Computed values

Compound & Space group & Theory & Remark & Mixing energy relative to La₂YSb₂ and La₂YP₂ in the P4/mbm structure [meV atom⁻¹] \\
\hline
YLa₂SbP & Pmc2₁ & vdW-DF-cx & doubtful: it includes the strain energy of another functional's geometry & 27.43 \\